| crystal | case | method | remark | out-of-plane IR intensity per cell [km/mol] |
|---|---|---|---|---|
| (101) surface of α-cristobalite SiO₂ with 4.9 Q³ silanols/nm² | band of the bend of CH bonded to two C and Ru (mixed with the C-C stretch of CH3 bonded to C; C-C stretch of CH2 bonded to C and Ru; the higher in wavenumber of 2 such; one mode per cell) at the reacting site after the step O-H* + Ru(EtCp)(dmpd) → O-Ru(dmpd)* + EtCpH (dmpd = 2,4-dimethylpentadienyl), 1.6 nm² surface cell | DFT (PBEsol) | not checked against measurements; the product may have lower forms | 0.0 |
| (11̄02)-oriented α-Al₂O₃ with a hydroxylated surface (4.1 terminal and 4.1 bridging OH sites/nm²) | band of the bend of OH bonded to three Al (mixed with the Al-O stretch of O bonded to three Al and Hf; the 4th highest in wavenumber of 4 such; one mode per cell) at the reacting site after the step O-H* + HfCl4 → O-HfCl3* + HCl, 1.2 nm² surface cell | DFT (PBEsol) | not checked against measurements; the product may have lower forms; less sure, as it couples to atoms that were held | 0.0 |
| bare (0001)-oriented Ru | band of the antisymmetric deformation of CH3 bonded to Si (mixed with the antisymmetric deformation of CH3 bonded to Ru and Si; 2 modes per cell) at the reacting site before the step SiMe3* → SiMe2* + Me* (earlier: SiMe3(NMe2) dissociates at its bond to NMe2), 1.0 nm² surface cell | r2SCAN+rVV10 | not checked against measurements | 0.2 |
| TiN(111) (1 ML NH on the next-layer N sites) | band of the N-H stretch of NH bonded to three Ti (7 modes per cell) at the reacting site before the step N-H* + MoO2Cl2 → N-MoO2Cl* + HCl, 0.9 nm² surface cell | DFT (PBEsol) | not checked against measurements; an idealized termination | 5.4 |
| β-Si3N4(0001) with 6.0 OH and 6.0 NH per nm² | band of the N-H stretch of weakly hydrogen-bonded NH bonded to two Si (one mode per cell) at the reacting site after the step O-H* + HfCl4 → O-HfCl3* + HCl, 1.5 nm² cell | DFT (PBEsol) | not checked against measurements; the product may have lower forms | 20 |
| otherwise H-passivated Si(001)-(2×1) surface | band of the rock of GeH3 bonded to Si (mixed with the rock of GeH3 bonded to Ge; motion of the slab's own bonds; 2 modes per cell) at the reacting site after the step Ge2H6(g) → GeH3* + GeH3* (at the two atoms of one dimer (bare Si and bare Ge)), 2.4 nm² surface cell | r2SCAN+rVV10 | not checked against measurements; the product may have lower forms | 1.0 |
| OH/4H-SiC(0001) (1 ML, Si on-top sites) | band of the bend of OH bonded to Hf and Si (the higher in wavenumber of 2 such; one mode per cell) at the reacting site after the step O-H* + Hf(NMe2)4 → O-Hf(NMe2)3* + HNMe2, 1.0 nm² surface cell | r2SCAN+rVV10 | not checked against measurements; an idealized termination; the product may have lower forms | 70 |
| hydroxylated (001)-oriented monoclinic HfO₂ surface with 7.6 × 10¹⁴ bridging OH/cm² | band of the O-H stretch of hydrogen-bonded OH bonded to two Hf (3 modes per cell) at the reacting site before the step O-H* + MoO2Cl2 → O-MoO2Cl* + HCl, 1.1 nm² surface cell | r2SCAN+rVV10 | not checked against measurements | 12 |
| one-third dissociated H₂S monolayer on zinc-blende ZnS(110) (one molecule per surface Zn, fragments SH and H) | band of the symmetric S-H stretch of hydrogen-bonded SH2 bonded to Zn (one mode per cell) at the reacting site after the step S-H* + MoO2Cl2 → S-MoO2Cl* + HCl, 1.2 nm² surface cell | DFT (PBEsol) | not checked against measurements; the product may have lower forms | 13 |
| clean Ge(001)-(2×1) surface | band of the wag of SiH2 bonded to C and Ge (mixed with the rock of CH3 bonded to Si; Si-C stretch of CH3 bonded to Si; one mode per cell) at the reacting site after the step SiH3CH3(g) → SiH2CH3* + H* (at the two atoms of one dimer (bare Ge and bare Ge)), 2.6 nm² surface cell | r2SCAN+rVV10 | not checked against measurements; the product may have lower forms | 7.4 |
| bare (111)-oriented Cu | band of the antisymmetric N-C stretch of CH3 bonded to N (mixed with the rock of CH3 bonded to N; the lower in wavenumber of 2 such; one mode per cell) at the reacting site after the step SiMe3(NMe2) → SiMe3* + NMe2*, 0.9 nm² surface cell | DFT (PBEsol) | not checked against measurements; the product may have lower forms | 0.0 |
| bare (111)-oriented Rh | band of the bend of CH bonded to two C and Rh (mixed with the C-C stretch of CH bonded to two C and Rh; the 3rd highest in wavenumber of 6 such; 2 modes per cell) at the reacting site before the step C5H5* + H* → CpH (earlier: CpH dissociates at a bond to H), 1.0 nm² surface cell | rev-vdW-DF2 | not checked against measurements | 0.3 |
| a-InGaZnO₄ terminated by OH at an areal density of 6.9 nm⁻² | band of the Mo-O stretch of O bonded to Mo (the higher in wavenumber of 2 such; one mode per cell) at the reacting site after the step O-H* + O-MoO2Cl* → (O)2MoO2* + HCl (earlier: MoO2Cl2 binds at O-H and loses Cl as HCl), 1.2 nm² surface cell | r2SCAN+rVV10 | not checked against measurements; one small patch, and a learned potential made the glass; the product may have lower forms | 70 |
| 2×1-reconstructed (001) face of Si₀.₂₅Ge₀.₇₅ otherwise covered with hydrogen | band of the rock of SiH3 bonded to Si (mixed with the motion of the slab's own bonds; 4 modes per cell) at the reacting site after the step Si2H6(g) → SiH3* + SiH3* (at the two atoms of one dimer (bare Si and bare Si)), 2.5 nm² surface cell | rev-vdW-DF2 | not checked against measurements; the product may have lower forms | 0.8 |
| bare (111)-oriented Ni | band of the Mo-Cl stretch of Cl bonded to Mo (one mode per cell) at the reacting site after the step MoO2Cl2 → MoO2Cl* + Cl*, 0.8 nm² surface cell | r2SCAN+rVV10 | not checked against measurements; the product may have lower forms | 32 |
| bare (111)-oriented Ir | band of the up-and-down vibration of H bonded to three Ir (one mode per cell) at the reacting site after the step Ru(EtCp)2 → C14H17Ru* + H* (Ru(EtCp)2 dissociates at a C-H bond of an ethyl's CH3), 1.0 nm² surface cell | DFT (PBEsol) | not checked against measurements; the product may have lower forms | 0.0 |